{"formula": "Ru3IrZnGa3", "sg": "R-3m, #166", "xc": "DFT-r2SCAN", "shear modulus [GPa]": 105, "Young's modulus of elasticity [GPa]": 272}